At the r2SCAN level, Mn2Os(CN)6 (space group P-31m) shows an average partial charge on manganese by Bader partitioning of 1.58 e, an average partial charge on osmium by Bader partitioning of 1.29 e, an average partial charge on carbon by Bader partitioning of 0.85 e and an average partial charge on nitrogen by Bader partitioning of -1.59 e.

According to r2SCAN+rVV10, Ag(XeF2)2(PF6) (space group I4/mcm) has an average partial charge on silver by Bader partitioning of 0.99 e, an average partial charge on phosphorus by Bader partitioning of 3.99 e, an average partial charge on xenon by Bader partitioning of 1.21 e and an average partial charge on fluorine by Bader partitioning of -0.74 e.

According to r2SCAN, Co5MnS8 (space group F-43m) has an average partial charge on cobalt by Bader partitioning of 0.82 e, an average partial charge on manganese by Bader partitioning of 1.19 e and an average partial charge on sulfur by Bader partitioning of -0.66 e.

According to r2SCAN, BaSrPdAg (space group F-43m) has an average partial charge on barium by Bader partitioning of 1.13 e, an average partial charge on strontium by Bader partitioning of 1.31 e, an average partial charge on palladium by Bader partitioning of -1.42 e and an average partial charge on silver by Bader partitioning of -1.01 e.

At the r2SCAN+rVV10 level, K3CePr2Se6 (space group C2/m) shows an average partial charge on potassium by Bader partitioning of 0.80 e, an average partial charge on cerium by Bader partitioning of 1.81 e, an average partial charge on praseodymium by Bader partitioning of 1.90 e and an average partial charge on selenium by Bader partitioning of -1.34 e.

At the r2SCAN+rVV10 level, C5H5CoN7O2 (space group P2_1/c) shows an average partial charge on cobalt by Bader partitioning of 1.38 e, an average partial charge on carbon by Bader partitioning of 0.42 e, an average partial charge on oxygen by Bader partitioning of -0.97 e, an average partial charge on nitrogen by Bader partitioning of -0.45 e and an average partial charge on hydrogen by Bader partitioning of 0.32 e.

At the r2SCAN+rVV10 level, Ga4GeSb2Se (space group I-42m) shows an average partial charge on gallium by Bader partitioning of 0.49 e, an average partial charge on germanium by Bader partitioning of -0.35 e, an average partial charge on antimony by Bader partitioning of -0.40 e and an average partial charge on selenium by Bader partitioning of -0.80 e.

According to r2SCAN, Sr2Pd6InP (space group Pmmn) has an average partial charge on strontium by Bader partitioning of 1.42 e, an average partial charge on palladium by Bader partitioning of -0.51 e, an average partial charge on indium by Bader partitioning of 0.31 e and an average partial charge on phosphorus by Bader partitioning of -0.11 e.

At the r2SCAN+rVV10 level, C6H12N4O6 (space group P2_1/c) shows an average partial charge on carbon by Bader partitioning of 1.24 e, an average partial charge on hydrogen by Bader partitioning of 0.45 e, an average partial charge on oxygen by Bader partitioning of -1.26 e and an average partial charge on nitrogen by Bader partitioning of -1.33 e.

According to r2SCAN, Ba2NF (space group R3m) has an average partial charge on barium by Bader partitioning of 1.36 e, an average partial charge on nitrogen by Bader partitioning of -1.83 e and an average partial charge on fluorine by Bader partitioning of -0.90 e.

At the r2SCAN level, Pd6Cu5Al (space group Cmmm) shows an average partial charge on palladium by Bader partitioning of -0.52 e, an average partial charge on copper by Bader partitioning of 0.23 e and an average partial charge on aluminum by Bader partitioning of 1.96 e.

At the r2SCAN level, LaSnS3 (space group Pnma) shows an average partial charge on lanthanum by Bader partitioning of 1.93 e, an average partial charge on tin by Bader partitioning of 1.33 e and an average partial charge on sulfur by Bader partitioning of -1.09 e.

According to r2SCAN, BaMgAg4Zn2 (space group R-3m) has an average partial charge on barium by Bader partitioning of 1.21 e, an average partial charge on magnesium by Bader partitioning of 1.56 e, an average partial charge on silver by Bader partitioning of -0.72 e and an average partial charge on zinc by Bader partitioning of 0.06 e.

According to r2SCAN, HfZr2Ni3PdAs4 (space group Pm) has an average partial charge on hafnium by Bader partitioning of 1.65 e, an average partial charge on zirconium by Bader partitioning of 1.65 e, an average partial charge on nickel by Bader partitioning of -0.19 e, an average partial charge on palladium by Bader partitioning of -0.60 e and an average partial charge on arsenic by Bader partitioning of -0.94 e.

According to r2SCAN+rVV10, CsBiSnCl6 (space group P312) has an average partial charge on cesium by Bader partitioning of 0.90 e, an average partial charge on bismuth by Bader partitioning of 1.77 e, an average partial charge on tin by Bader partitioning of 1.35 e and an average partial charge on chlorine by Bader partitioning of -0.67 e.

According to r2SCAN, o-Zr3N4 has an average partial charge on zirconium by Bader partitioning of 2.36 e and an average partial charge on nitrogen by Bader partitioning of -1.77 e.